compound, symmetry, system, functional, change in volume [%]
PtSSe, P3m1, at a pressure of 6 GPa, r2SCAN+D3(BJ), -11.57